{"compound": "sinoite (disilicon dinitride oxide)", "system": "Si vacancy, charge +1, spin 1/2, about C1 symmetry, nucleus: Si with 1 O at 1.62 Å and 3 N at 1.72 to 1.73 Å, 4.3 Å from the atom with the most spin", "method": "r²SCAN on HSE06 geometries", "remark": "the state is in doubt; the isotropic part lacks core polarization", "²⁹Si isotropic hyperfine coupling constant [MHz]": 1.74, "anisotropic ²⁹Si hyperfine constant b (A∥ = a + 2b) [MHz]": -0.13}
{"compound": "elemental silicon", "system": "substitutional In dopant, charge 0, spin 1/2, about Cs symmetry, nucleus: Si with 4 Si at 2.35 to 2.36 Å, 3.72 Å from the atom with the most spin", "method": "r²SCAN on HSE06 geometries", "remark": "the cell is far too small for this state; the isotropic part lacks core polarization", "²⁹Si isotropic hyperfine coupling constant [MHz]": -7.36, "anisotropic ²⁹Si hyperfine constant b (A∥ = a + 2b) [MHz]": -3.45}
{"compound": "α-quartz SiO2", "space_group": "P3221", "system": "interstitial Ag, charge +2, spin 1/2, about C2 symmetry, nucleus: Si with 4 O at 1.58 to 1.69 Å, 2.89 Å from the atom with the most spin, mean of 2 alike", "method": "DD-PBE0 on HSE06 geometries", "remark": "the isotropic part lacks core polarization", "²⁹Si isotropic hyperfine coupling constant [MHz]": 5.76, "anisotropic ²⁹Si hyperfine constant b (A∥ = a + 2b) [MHz]": 0.38}
{"compound": "beta-trisilicon tetranitride", "space_group": "P6_3/m", "system": "P-on-Si substitution adjacent to an O-on-N substitution, charge -1, spin 1/2, on the N site with 3 Si at a mean 1.73 Å, about C1 symmetry, nucleus: Si with 4 N at 1.73 to 1.76 Å, 2.99 Å from the atom with the most spin", "method": "HSE", "remark": "this charge is never the stable one; the isotropic part lacks core polarization", "²⁹Si isotropic hyperfine coupling constant [MHz]": -35.3, "anisotropic ²⁹Si hyperfine constant b (A∥ = a + 2b) [MHz]": -1.66}
{"compound": "4H-carborundum", "system": "Si vacancy adjacent to a C-on-Si antisite, 4H polytype, charge -1, spin 3/2, on the hexagonal site of Si and the quasi-cubic site of Si, about Cs symmetry, nucleus: Si with 4 C at 1.82 to 1.90 Å, 3.79 Å from the atom with the most spin, mean of 2 alike", "method": "HSE", "remark": "the isotropic part lacks core polarization", "²⁹Si isotropic hyperfine coupling constant [MHz]": 10.2, "anisotropic ²⁹Si hyperfine constant b (A∥ = a + 2b) [MHz]": -0.19}